Calculated properties

* GaIn5As2P4 (space group C2): HSE06 calculated direct band gap 1.150 eV, directionally averaged hole effective mass (harmonic mean) 0.152 m_e
* ordered Sr2.5Ca0.5Ag2Zn (space group C2/m): PET-OMat-S (machine-learned potential) cell volume per atom 29.7 Å^3/atom
* RhPt2Ni (space group P4/mmm): r2SCAN electronic DOS in a window of about ±0.4 eV centered on the Fermi energy 1.211 states/eV per atom, spin polarization near the Fermi level -35.89 %, highest zone-center phonon frequency of the computed cell 252.4 cm^-1, maximum site-projected spin moment 0.991 μ_B, alloy formation enthalpy from the Pm-3m parent compounds Ni3Rh and Pt3Rh -59.44 meV per atom
* MoNbCN (space group R3m): TM electronic DOS in a window of about ±0.2 eV centered on the Fermi energy 0.384 states/eV per atom, mean carrier speed at the Fermi energy 5.210 10⁵ m/s
* InNi6Sb (space group P-6m2): SevenNet-l3i5 (machine-learned potential) (remark: without LO-TO splitting) maximum zone-center phonon frequency (no LO-TO splitting) 255 cm^-1
* lithium zinc phosphate (space group I-4), uniaxial [100] strain of +1%: r2SCAN ε_s 5.6
* ordered Al0.5In0.5VO4 (space group C2/m): HSE06+BSE binding energy E_b of the lowest-energy direct exciton 1.278 eV, lowest dipole-allowed exciton energy 3.699 eV, n(589 nm) with excitonic effects 2.126
* Zr4PdAg (space group Cmmm): MACE-MPA-0 (machine-learned potential) cell volume per atom 20.7 Å^3/atom
* Sc2CrAuC (space group P4/mmm), at 4 GPa: HSE06 softest optical mode frequency at q = 0 (negative if unstable) 83.50 cm^-1
* Hf3C2N (space group P-3m1): r²SCAN+SOC electronic DOS in a window of about ±0.2 eV centered on the Fermi energy 0.148 states/eV per atom
* Bi2Ru3Ti2 (space group R3m): HSE06 theoretical density 11.11 g/cm^3, average nearest-neighbour interatomic distance 2.676 Å, lattice parameter a 4.436 Å, lattice parameter c 21.49 Å, mean distance between the Bi site and its first-shell neighbors 2.930 Å
* Mg2CaEuSr2 (space group I4/mmm): HSE06 (remark: not the ground state) electronic DOS in a window of about ±0.4 eV centered on the Fermi energy 0.806 states/eV per atom, spin polarization near the Fermi level -4.87 %, maximum site-projected spin moment 7.123 μ_B